First-principles data

Formula & Symmetry & System & Theory & Result \\
\hline
Ti2NbCo4Ge4 & Immm, #71 & +1.5% (010) biaxial strain, out-of-plane dimension fixed & r²SCAN & mean distance to the closest neighbouring atom 2.431 Å; shortest bond length from Ti to its first coordination sphere 2.707 Å; maximum first-shell Ti–neighbour separation r_max 2.791 Å \\
Co4Sb4SeS3 & R3, #146 & using the Ir4Sb4SeS3 cell parameters & HSE & mean distance to the closest neighbouring atom 2.482 Å; ⟨d⟩ from the Co site to its 6 NNs 2.528 Å \\